{"formula": "Ni23Ge6Se4", "sg": "C222", "xc": "r2SCAN+rVV10", "ρ [g/cm^3]": 8.56, "formation energy with respect to competing phases [meV atom⁻¹]": 21, "E_coh [eV atom⁻¹]": 4.76, "density of states at the Fermi energy [per eV per atom]": 0.38}
{"formula": "CuAl2SbTe2", "sg": "I-4m2", "xc": "HSE", "calculated VBM–CBM gap [eV]": 1.48}
{"formula": "CuAsTe", "sg": "Pnma", "case": "(100) surface, slab: large", "xc": "r²SCAN", "meta-GGA (r2SCAN) adsorption energy for *H [eV]": 0.76, "meta-GGA (r2SCAN) adsorption energy for *Cl [eV]": -0.25, "difference in adsorption energies (H minus Cl) at the r²SCAN level [eV]": 1.02}
{"formula": "Mg2HfTiN4", "sg": "I-4m2", "xc": "r²SCAN", "ρ [g/cm^3]": 6.58, "E_coh [eV atom⁻¹]": 5.79}
{"formula": "CaMgCdP2", "sg": "P3m1", "xc": "r²SCAN", "magnetization M [μB per atom]": 0.00}
{"formula": "Co6Ga2N", "sg": "I4/mmm", "xc": "r²SCAN", "magnetization M [μB per atom]": 0.00}
{"formula": "CdPdSn2O6", "sg": "Cmmm", "case": "gap: HSE06, wavelength: 589, thickness: 500", "xc": "r2SCAN+rVV10 with independent particles and HSE06's gap, at long wavelengths", "static refractive index in the independent-particle approximation": 2.13, "long-wavelength birefringence in the independent-particle approximation": 0.060}
{"formula": "Ba3CrNb32O56", "sg": "P1", "xc": "r²SCAN", "formation energy from the elements [eV atom⁻¹]": -2.72}
{"formula": "Nd5B4C4S5", "sg": "Cmce", "xc": "r2SCAN+rVV10", "formation energy from the elements [eV atom⁻¹]": -1.36}
{"formula": "CrSiF6", "sg": "P-1", "xc": "r2SCAN+U+rVV10", "formation energy from the elements [eV atom⁻¹]": -3.16}
{"formula": "chalcopyrite copper thiogallate", "xc": "HSE", "calculated min. direct gap [eV]": 2.15, "ρ [g/cm^3]": 4.32, "formation energy with respect to competing phases [meV atom⁻¹]": -103, "measured": "band gap = 2.48 eV (chalcopyrite, polycrystal, 300 K, direct, photoacoustic spectroscopy), density = 4.35 g/cm³ (chalcopyrite)"}
{"formula": "SrLaPt6P2", "sg": "P2/m", "xc": "r²SCAN", "formation energy from the elements [eV atom⁻¹]": -1.05}